Computed values

Task: estimate the r2SCAN+rVV10 result for single Bi atom on free-standing monolayer 1H-MoTe₂ with one Te of the top layer substituted by O (transition state for permeation through the layer).
Answer: sheet deformation energy 5.20 eV